Computed values

When the reaction SiH2(g) + H* → SiH3* (insertion in a surface bond) at a surface Si atom on H-terminated Si(111) (A = 1.15 nm² per surface cell) is calculated with r2SCAN+rVV10, the formed Si-Si bond length in the final state (FS) is 2.34 angstrom and the new Si-H bond length in the product is 1.49 angstrom. We ran r2SCAN+rVV10 on the reaction SiH4(g) → SiH3* + H* (dissociative adsorption) at the two atoms of one dimer (bare Si and bare Si) on clean Ge(001)-2×1 whose outermost atomic layer is Si (A = 2.56 nm² per surface cell) and found that its formed Si-Si bond length in the final state (FS) is 2.35 angstrom and its new H-Si bond length in the product is 1.49 angstrom. We ran r2SCAN+rVV10 on the reaction SiH3CH3(g) → SiH2CH3* + H* (dissociative adsorption) at the two atoms of one dimer (bare Si and bare Si) on clean Si(001)-2×1, with one C atom in the nearest like top site that isn't bonded to the site (2.36 nm² cell) and found that its formed Si-Si bond length in the final state (FS) is 2.34 angstrom and its new H-Si bond length in the product is 1.49 angstrom. We ran r2SCAN+rVV10 on the reaction SiH4(g) + H* → SiH3* + H2(g) (exchange with a surface group; the molecule's Si atom gives one of its own H atoms to the leaving group, and takes the surface's) at a surface Si atom on H-covered Si(001)-2×1, with one P atom just under the site (2.36 nm² cell) and found that its formed Si-Si bond length in the final state (FS) is 2.34 angstrom and its new Si-H bond length in the product is 1.49 angstrom.